Calculated properties

crystal; symmetry; system; method; remark; result; lab value
Li₂SnMoO₆; No. 146; -; SCAN; -; calculated bandgap 2.43 eV; -
ordered Ta₀.₅Nb₀.₅N; No. 44; -; DFT-PBEsol; -; formation enthalpy -1.58 eV atom⁻¹; -
GeSiO4; I-4; -; optB88-vdW; -; volume 14.3 Å³/atom; -
quartz (SiO₂); No. 154; uniaxially strained by +3% along [0001]; DFT-PBE; -; static dielectric constant ε0 4.6; unstrained SiO2 (quartz, P3121): static permittivity 4.52
CuSeS; No. 29; biaxially strained by +2% in the (001) plane; DFT-PBE; -; "length of lattice vector a 6.126 Å; b-axis length 6.138 Å; lattice parameter c 5.889 Å; density 5.237 g/cm^3; average nearest-neighbor distance 2.284 Å; d_min(Se–first shell) 2.215 Å"; -
ordered CdSe₀.₅Te₀.₅; No. 160; using the Hg₂SeTe cell parameters; SevenNet-l3i5 (machine-learned potential); -; lowest optical phonon frequency at Γ (imaginary shown as negative) 31.15 cm-1; -
ordered Cd₀.₅Hg₀.₅Te; No. 156; uniaxially strained by -1% along [11-20]; PBEsol+D3; -; volume 32.6 Å³/atom; -
Na₄MgCu; No. 97; -; PET-OMAD-S (machine-learned potential); -; C44 6.87 GPa; -
HgCuSTe; P3m1; -; MACE-MPA-0 (machine-learned potential); -; bulk modulus B 47 GPa; -
HfMoS₄; No. 115; -; DFT-PBE; -; volume 19.0 Å³/atom; -
ScInGa2O6; R3; -0.75% biaxial strain in the (0001) plane; SevenNet-0+D3(BJ) (machine-learned potential); -; volume 11.0 Å³/atom; -
FeCoGa₂; No. 26; -; DFT-PBE; -; "density 8.115 g/cm^3; average nearest-neighbor distance 2.506 Å; length of lattice vector a 4.119 Å; b-axis length 5.096 Å; Ga-site bond length averaged over the 2 nearest neighbours 2.522 Å"; -
Ga₃P₂As; No. 156; -; DFT-PBE; -; lowest optical phonon frequency at Γ (imaginary shown as negative) 62.14 cm-1; -
Fe₄Ni; No. 69; biaxially strained by +1% in the (001) plane; DFT-PBEsol; -; "D(E) averaged from about 0.2 eV below to about 0.2 eV above EF 1.087 states/eV per atom; degree of spin polarisation around EF 8.74 %; largest on-site spin moment 2.360 Bohr magnetons; strain energy Es 2.332 meV atom⁻¹; direction-averaged in-plane stress σip (positive for tension) 3.467 GPa"; -
ordered W₀.₂₅Mo₀.₇₅SSe; No. 6; biaxially strained by -2% in the (001) plane; rev-vdW-DF2; doubtful; me* 0.51 m₀; -
hexagonal ZrP; -; -; DFT-PBEsol; -; lowest optical phonon frequency at Γ (imaginary shown as negative) 110.0 cm-1; -
HfPtSi2; Pmma; -; DFT-r2SCAN; -; formation enthalpy -0.62 eV atom⁻¹; -
MnSe; No. 194; -; DFT-PBEsol; not the ground state; "degree of spin polarisation around EF -10.85 %; largest on-site spin moment 3.452 Bohr magnetons"; -
BaAl₂TiO₆; No. 123; -; DFT-PBEsol; -; me* 0.89 m₀; -
Bi₂SSeTe; -; freestanding sheet; DFT-PBE; -; hole effective mass (harmonic mean over directions) 0.617 m₀; -
Pb₂SnS₂Se; No. 44; biaxially strained by -1.5% in the (001) plane; DFT-PBEsol; -; volume 25.4 Å³/atom; -
Cs6AuCuO2; P-6m2; -0.5% biaxial strain in the (0001) plane; DFT-PBEsol; -; strain energy Es 0.271 meV atom⁻¹; -
HfSi₄CGe₄; No. 160; -; LDA+SOC; -; D(E) averaged from about 0.2 eV below to about 0.2 eV above EF 0.438 states/eV per atom; -
hcp Cd; No. 194; 4 GPa; DFT-PBEsol; -; "basal-plane ρλ 12.62 10⁻¹⁶ Ω m²; ρλ along the c-axis 10.03 10⁻¹⁶ Ω m²"; -
GeSn3O4; -; sheet; SCAN; doubtful; E_vac − E_CBM 2.85 eV; -
3C-SiC; F-43m; -; DFT-PBEsol; -; "G_VRH 187.1 GPa; Young's modulus E in the Hill approximation 437.8 GPa; relative energy E_rel (reference: P63mc structure) 1.13 meV atom⁻¹; Poisson's ratio (Voigt–Reuss–Hill average) 0.170; HV (empirical estimate) 28.25 GPa"; shear modulus 168 GPa (β, single crystal, unrelaxed, resolved on {111}<110> slip system, from measured elastic constants), Young's modulus 440 GPa (polycrystal, CVD, over 99.99% dense), Poisson's ratio 0.16 (β, cubic, polycrystal, chemical vapor deposited), Vickers hardness 2500 kgf/mm² (β, pressureless-sintered dense commercial ceramic)
PtNiAl3; P3m1; -; PET-OMat-S (machine-learned potential); without LO-TO splitting; top zone-centre optical mode 370 cm-1; -
Hf2AgCd; P4mm; -1.5% biaxial strain in the (001) plane; PW91; -; volume 20.7 Å³/atom; -
LuY2O4Cl; P4/mmm; at 6 GPa; DFT-PBE; doubtful; hole effective mass (harmonic mean over directions) 1.133 m₀; -
Cd2HgZnS4; P3m1; +1.6% biaxial strain in the (0001) plane, other dimensions held; DFT-PBE; -; me* 0.09 m₀; -
GaAl₅PAs₅; No. 156; biaxially strained by -1.5% in the (0001) plane; DFT-PBE; -; calculated bandgap 0.00 eV; -
CuAl₃; No. 12; -; DFT-PBEsol; without LO-TO splitting; top zone-centre optical mode 360 cm-1; -